Computed values

Q: What does r2SCAN give for Cu4AlS4 (I-42m)?
A: The volume per atom is 17 Å^3/atom.

Task: estimate the r2SCAN result for Ni2YLaSi4 (Amm2).
Answer: volume per atom 17 Å^3/atom

Task: estimate the r2SCAN+rVV10 result for Bi2MgYbK2 (P-4m2).
Answer: volume per atom 36 Å^3/atom

Task: estimate the r2SCAN result for YFeSi (P-62m).
Answer: volume per atom 18 Å^3/atom

Q: What does r2SCAN give for Co9Mg2Sc (R-3m)?
A: The volume per atom is 13 Å^3/atom.

Task: estimate the r2SCAN+rVV10 result for C24H32O5 (P1).
Answer: volume per atom 9 Å^3/atom

Q: What does r2SCAN give for TlCdO(PO4) (C2/c)?
A: The volume per atom is 13 Å^3/atom.

Q: What does r2SCAN give for OsBiBaO6 (P312)?
A: The volume per atom is 17 Å^3/atom.

Q: What does r2SCAN+rVV10 give for Bi3Tm5 (Pnma)?
A: The volume per atom is 28 Å^3/atom.

Task: estimate the r2SCAN result for Au2PdMg6 (P-3m1).
Answer: volume per atom 18 Å^3/atom

Q: What does r2SCAN give for NiIr (Pmmn)?
A: The volume per atom is 13 Å^3/atom.

Q: What does r2SCAN give for CrCu2S4 (Imma)?
A: The volume per atom is 17 Å^3/atom.

Q: What does r2SCAN give for RuBi2AgO6 (R3)?
A: The volume per atom is 14 Å^3/atom.

Task: estimate the r2SCAN result for Hf3Mn2Rh (P4/mmm).
Answer: volume per atom 16 Å^3/atom

Task: estimate the r2SCAN result for In2CuS4 (Imma).
Answer: volume per atom 21 Å^3/atom

Q: What does r2SCAN give for Cr3Mn3Se8 (R-3m)?
A: The volume per atom is 22 Å^3/atom.